Crystal, Space group, Case, Method, Remark, Result
ZrAgZn6, P4/mmm, -, r2SCAN-L, -, DOS within ~0.2 eV of EF 0.296 states/eV per atom
Al3NiRh, P3m1, -, DFT (LDA), -, DOS within ~0.2 eV of EF 0.387 states/eV per atom
FeCu2Ga, Fm-3m, at 6 GPa, DFT-PBEsol, -, DOS within ~0.2 eV of EF 1.122 states/eV per atom; ⟨vF⟩ 2.406 10⁵ m/s; electron spin polarization in an energy window around EF -73.26 %; elastic constant C11 163.7 GPa; elastic constant C12 185.7 GPa; elastic constant C44 112.8 GPa
In3AlSb4, P4/mmm, -, DFT-PBEsol, doubtful, DOS within ~0.2 eV of EF 0.537 states/eV per atom